Simulation summary

Hf1 N4 Nb1 V2 (space group P6̄m2) | PET-OMAD-S (machine-learned potential) | lowest zone-center optical phonon frequency (negative if imaginary) 97.85 cm-1